Compound & Symmetry & System & Method & Remark & Result \\
\hline
rhombohedral ordered W$_{1.5}$Mo$_{1.5}$Al(10$\bar{1}$0) surface & R32, #155 & slab thickness = 10.1 Å & hybrid DFT (HSE06) & - & D(E) averaged from about 0.2 eV below to about 0.2 eV above E$_{F}$ 0.461 states/eV per atom \\
Pb4SnSe2Te3 & I4mm & (100) surface, 8.9 Å film & DFT (PBEsol) & - & ionization energy 4.50 eV \\
Ba4RhO & P2/m & neutral Rh interstitial, 24-atom cell & DFT (r2SCAN) & - & D(E) averaged from about 0.4 eV below to about 0.4 eV above E$_{F}$ 0.570 states/eV per atom \\
monoclinic CoMnVS$_{4}$ & Cm, #8 & - & DFT (PBEsol) & - & mean atomic volume 13.3 Å3/atom \\
trigonal NpH$_{3}$ (neptunium trihydride) & P$\bar{3}$m1, #164 & substitutional La impurity at the Np site, 1 of 12 replaced & DFT (LDA) & doubtful: it includes the strain energy of another functional's geometry & substitution energy E$_{sub}$ -1.73 eV \\
hexagonal SmPdP & P6$_{3}$/mmc, #194 & substitutional Co impurity at the Pd site, 1 of 8 replaced & DFT (PBEsol) & doubtful & cell parameter a 4.095 Å; cell parameter along the c axis 7.958 Å; mean dopant-site bond length (CN = 3) 2.223 Å; ΔV$_{atom}$/V$_{atom}$ -1.320 % \\
orthorhombic CrRu$_{3}$(100) surface & Imm2, #44 & slab thickness = 8.0 Å & TASK & - & work function φ 3.75 eV \\
Au5CuSn6 & P-31m & (10-10) surface, 6.4 Å film & optPBE-vdW & - & D(E) averaged from about 0.2 eV below to about 0.2 eV above E$_{F}$ 0.615 states/eV per atom \\
tetragonal Ga$_{6}$PAs$_{5}$ & P$\bar{4}$m2, #115 & neutral Ga on the As site (site 3 of 3), 24 atoms per supercell & hybrid DFT (HSE06) & doubtful & calculated largest gap near E$_{F}$ 0.996 eV \\
trigonal Sc$_{2}$Au$_{3}$In & P$\bar{3}$m1, #164 & neutral Sc on the In site, 36-atom supercell, referenced to the pure elements & r2SCAN+SOC & doubtful: it includes the strain energy of another functional's geometry & defect formation enthalpy ΔH$_{f}$ -0.79 eV \\
orthorhombic Fe3B & Pnma & - & DFT (r2SCAN) & - & mean atomic volume 9.9 Å3/atom \\
YRhZn2Cd2 & Imm2 & - & DFT (PBEsol) & - & ω$_{max}$(Γ) of the simulation cell 289.5 1/cm \\
Ti3VO8 & Immm & - & PET-OMat-S (machine-learned potential) & - & formation energy referenced to the P42/mnm phases of VO$_{2}$ and TiO$_{2}$ 11.10 meV atom⁻¹ \\
CaCuSb & P63/mmc & Sr substituting for Ca, 1 in 8 & hybrid DFT (HSE06) & - & substitution energy E$_{sub}$ -0.07 eV \\
monoclinic In$_{2}$HfSiO$_{7}$(010) surface & Cm, #8 & slab thickness = 4.4 Å & DFT (r2SCAN) & - & electron affinity (EA) 3.87 eV \\
orthorhombic Au$_{5}$Cu & Cmmm, #65 & - & hybrid DFT (HSE06) & - & calculated E$_{g}$ 0.00 eV \\
tetragonal RhCo$_{4}$Ga$_{5}$ & P4/mmm, #123 & - & DFT (r2SCAN) & - & net spin moment 0.21 μ_B/atom \\
V2Te & P4/nmm & P substituting for Te, 1 in 8 & rVV10 & - & D(E) averaged from about 0.4 eV below to about 0.4 eV above E$_{F}$ 0.876 states/eV per atom \\
tetragonal PtNi$_{8}$ & I4/mmm, #139 & - & DFT (r2SCAN) & - & elastic stiffness constant C$_{13}$ 177.3 GPa; elastic stiffness constant C$_{33}$ 309.1 GPa; elastic stiffness constant C$_{44}$ 136.0 GPa; largest single-site spin moment (m$_{max}$) 0.846 μ_B; Poisson's ratio ν$_{H}$ in the Hill approximation 0.301; longitudinal wave velocity of the polycrystalline aggregate 5.702 km/s \\
rhombohedral ordered In$_{0.25}$Ga$_{0.75}$S & R3m, #160 & neutral In vacancy, 32-atom supercell, referenced to the pure elements & DFT (LDA) & doubtful: it includes the strain energy of another functional's geometry & defect formation enthalpy ΔH$_{f}$ 3.34 eV \\
orthorhombic KBa$_{2}$BiO$_{5}$ & Immm, #71 & - & DFT (PBEsol) & - & mean atomic volume 18.5 Å3/atom \\
HfTa2Nb2 & R-3m & - & PET-MAD-S 1.6 (machine-learned potential) & - & G$_{H}$ 27.14 GPa; VRH Young's modulus 75.91 GPa; elastic stiffness constant C$_{11}$ 172.4 GPa; elastic stiffness constant C$_{12}$ 112.9 GPa; elastic stiffness constant C$_{13}$ 92.59 GPa; elastic stiffness constant C$_{33}$ 182.5 GPa \\
monoclinic Fe$_{4}$Pt$_{3}$Pd$_{2}$(001) surface & C2/m, #12 & slab thickness = 7.7 Å & DFT (r2SCAN) & - & average nearest-neighbor distance 2.505 Å; film thickness (nucleus to nucleus) 6.287 Å; min. internuclear distance 2.448 Å \\
trigonal ordered Cd$_{0.5}$Hg$_{0.5}$S$_{0.5}$Se$_{0.5}$(11$\bar{2}$0) surface & P3m1, #156 & slab thickness = 4.2 Å & DFT (PBEsol) & - & γ$_{surf}$ 0.22 J m⁻² \\
tetragonal LaCuAuGe$_{2}$ & I$\bar{4}$m2, #119 & neutral Au on the La site, 25-atom supercell, referenced to the pure elements & r2SCAN+SOC & doubtful: it includes the strain energy of another functional's geometry & defect formation enthalpy ΔH$_{f}$ 4.73 eV \\
rhombohedral PbSnSe$_{2}$(11$\bar{2}$0) surface & R$\bar{3}$m, #166 & slab thickness = 8.5 Å & hybrid DFT (HSE06) & - & calculated direct band gap 1.388 eV \\
tetragonal MoNiCu$_{2}$(110) surface & P4mm, #99 & slab thickness = 7.3 Å & DFT (PBEsol) & - & calculated E$_{g}$ 0.00 eV \\
tetragonal Cs$_{2}$SbOF$_{5}$(100) surface & I4mm, #107 & slab thickness = 6.3 Å & hybrid DFT (HSE06) & - & calculated E$_{g}$ 5.28 eV \\
orthorhombic IrRhGe$_{4}$ & Fddd, #70 & substitutional In impurity at the Ge site, 1 of 16 replaced & DFT (r2SCAN) & - & D(E) averaged from about 0.4 eV below to about 0.4 eV above E$_{F}$ 0.402 states/eV per atom \\
monoclinic HgTeSe$_{2}$ & C2/m, #12 & - & r2SCAN+D3(BJ) & - & cell parameter a 7.831 Å; b 3.982 Å; cell parameter along the c axis 7.462 Å \\
tetragonal Co$_{2}$PdNi(100) surface & I$\bar{4}$m2, #119 & slab thickness = 5.4 Å & DFT (r2SCAN) & - & work function φ 4.61 eV \\
tetragonal CuAgB$_{2}$S$_{4}$ & I$\bar{4}$, #82 & - & hybrid DFT (HSE06) & doubtful: it includes the strain energy of another functional's geometry & formation energy referenced to the I$\bar{4}$2d phases of CuBS$_{2}$ and AgBS$_{2}$ 27.05 meV atom⁻¹ \\